Computed values

When an O atom (bonded to 1 In, 1 Ga and 2 Zn at 1.93 to 2.16 Å) in amorphous InGaZnO4 (defect-free, quenched sample 6) is calculated with r²SCAN (remark: such values missed their lab check; a learned potential made the glass), the quadrupole coupling C_Q of ¹⁷O is -1.06 MHz and the field-gradient asymmetry η is 0.27.